Calculated properties

Compound; Space group; System; Functional; Remark; Result; observed
CoPdAu2In; P3m1; +2% uniaxial strain along [0001], other dimensions held; r2SCAN; -; "density of states within about 0.4 eV of the Fermi level 0.470 states/eV per atom; largest spin moment on one atom 2.141 μB; energy relative to the unstrained cell 3.898 meV/atom; uniaxial stress, positive in tension 3.090 GPa"; -
Cu2Rh7Sr3; No. 166; pressure: 5 GPa; optB88-vdW; -; density of states within about 0.4 eV of the Fermi level 1.131 states/eV per atom; -
ZrNbFe2P2; Pmn21; +3% shear strain between [001] and [010]; r2SCAN; doubtful: the average over energy may be far from the value at the Fermi level itself, and can even change the other way; density of states within about 0.4 eV of the Fermi level 0.587 states/eV per atom; -
NiPtFeMn; No. 44; -; MS-PBEl; -; "density of states within about 0.4 eV of the Fermi level 0.948 states/eV per atom; largest spin moment on one atom 3.373 μB"; -
Cd2SnPb3Te6; No. 164; -; PBEsol; -; density of states within about 0.4 eV of the Fermi level 0.150 states/eV per atom; -
Mn5FeC2; Pmn21; at 4 GPa; LDA; -; density of states within about 0.4 eV of the Fermi level 1.137 states/eV per atom; -
Cu2USi2; No. 139; -; r2SCAN; doubtful: the average over energy may be far from the value at the Fermi level itself, and can even change the other way; density of states within about 0.4 eV of the Fermi level 0.569 states/eV per atom; -
C8H6N2O2Te4; No. 2; biaxial ε_∥ = +1.5%, (010) plane; LDA; -; density of states within about 0.4 eV of the Fermi level 0.102 states/eV per atom; -
Pd9MoTa2; No. 123; under biaxial strain of +3.6% in the (001) plane, other dimensions fixed; PBEsol; -; "density of states within about 0.4 eV of the Fermi level 0.892 states/eV per atom; spin polarisation near the Fermi level 31.89 %; mean in-plane stress, positive in tension 14.01 GPa"; -
AlCu6Ti5; No. 71; biaxial ε_∥ = -0.8%, (010) plane; r2SCAN; -; "density of states within about 0.4 eV of the Fermi level 0.663 states/eV per atom; spin polarisation near the Fermi level 17.66 %; largest spin moment on one atom 0.965 μB; energy relative to the unstrained cell 0.771 meV/atom; mean in-plane stress, positive in tension -1.126 GPa"; -
In4AgNi3; No. 229; -; r2SCAN; doubtful; density of states within about 0.4 eV of the Fermi level 0.423 states/eV per atom; -
NbHf3O8; No. 115; -; LDA; -; density of states within about 0.4 eV of the Fermi level 0.297 states/eV per atom; -
Mo2As2P; No. 38; -; HISS; -; density of states within about 0.4 eV of the Fermi level 0.203 states/eV per atom; -
Co7Mo6; No. 166; uniaxially strained by +2.4% along [0001], zero transverse strain; PBEsol; -; "density of states within about 0.4 eV of the Fermi level 1.238 states/eV per atom; spin polarisation near the Fermi level -5.09 %; largest spin moment on one atom 0.994 μB; energy relative to the unstrained cell 10.93 meV/atom; uniaxial stress, positive in tension 11.91 GPa"; -
Mg3Zr2Hf; No. 139; -; r2SCAN; -; density of states within about 0.4 eV of the Fermi level 0.673 states/eV per atom; -
Ti7Si4; No. 166; -; EV93; -; density of states within about 0.4 eV of the Fermi level 0.949 states/eV per atom; -
La2IrIn8; P4/mmm; -; r2SCAN; -; density of states within about 0.4 eV of the Fermi level 0.380 states/eV per atom; -
MoMnAs; P4/nmm; -3% uniaxial strain along [100]; r2SCAN; -; "density of states within about 0.4 eV of the Fermi level 0.558 states/eV per atom; largest spin moment on one atom 3.557 μB"; -
Al2Ni9Si; No. 123; pressure: 1.5 GPa; TM; -; density of states within about 0.4 eV of the Fermi level 0.906 states/eV per atom; -
In2Au; No. 62; biaxial ε_∥ = -0.8%, (100) plane; r2SCAN; -; "density of states within about 0.4 eV of the Fermi level 0.365 states/eV per atom; energy relative to the unstrained cell 0.960 meV/atom; mean in-plane stress, positive in tension -0.659 GPa"; -
SbTeSe4; No. 15; under biaxial strain of +1.5% in the (001) plane, other dimensions fixed; r2SCAN+D3(BJ); -; "density of states within about 0.4 eV of the Fermi level 0.370 states/eV per atom; energy relative to the unstrained cell 3.789 meV/atom; mean in-plane stress, positive in tension 1.510 GPa"; -
TiHfSe2Te2; No. 156; -; MGGAC; doubtful: the average over energy may be far from the value at the Fermi level itself, and can even change the other way; density of states within about 0.4 eV of the Fermi level 0.326 states/eV per atom; -
Pb11SnAg2Ni6; No. 6; -; HSE12; -; density of states within about 0.4 eV of the Fermi level 0.361 states/eV per atom; -
Ag2RhSrF8; No. 119; pressure: 8 GPa; r2SCAN; doubtful; density of states within about 0.4 eV of the Fermi level 0.380 states/eV per atom; -
Pd5Pt2Co; No. 139; AFM, alternating (101) planes; r2SCAN; doubtful: the cells may be in different spin or electronic states, so their differences needn't come from the stated change; density of states within about 0.4 eV of the Fermi level 1.247 states/eV per atom; -
SnCdCu2Se4; No. 25; -; PBEsol; -; "density of states within about 0.4 eV of the Fermi level 0.183 states/eV per atom; energy relative to the I-42m order 27.32 meV/atom"; -
WMnFeGa; P-42m; -; AM05; -; "density of states within about 0.4 eV of the Fermi level 0.555 states/eV per atom; energy relative to the F-43m order 32.97 meV/atom"; -
InAg2Gd; No. 221; -; mBEEF; -; "density of states within about 0.4 eV of the Fermi level 0.523 states/eV per atom; spin polarisation near the Fermi level 25.28 %; largest spin moment on one atom 7.213 μB"; -
Zr4NO; No. 109; [001] axis strained uniaxially by -2%; r2SCAN; doubtful: the average over energy may be far from the value at the Fermi level itself, and can even change the other way; density of states within about 0.4 eV of the Fermi level 0.452 states/eV per atom; -
Ni7RuSi8; No. 8; -; r2SCAN; -; density of states within about 0.4 eV of the Fermi level 0.267 states/eV per atom; -
Pt3Cr; No. 139; AFM ↑↓↑↓; r2SCAN; -; "density of states within about 0.4 eV of the Fermi level 0.982 states/eV per atom; largest spin moment on one atom 2.937 μB; energy relative to the parallel start -175.9 meV per Cr atom"; Pt3Cr (Pm-3m): ordered moment = 2.22 μB (for Cr, 300 K, ordered alloy)
TaCr3Cu2S8; No. 166; FM configuration; LDA; -; "density of states within about 0.4 eV of the Fermi level 0.391 states/eV per atom; spin polarisation near the Fermi level 13.63 %; largest spin moment on one atom 2.355 μB"; -